DFT results

Compound	System	Theory	Remark	Relative electronic energy of the doublet state (quartet = 0) [eV]
gaseous Cr(CO)4(NH3)⁺	quartet, cation of: amminetetracarbonylchromium	PBE0-D3(BJ)//ωB97X-D3(BJ)	a ground state's spin is unsure	0.20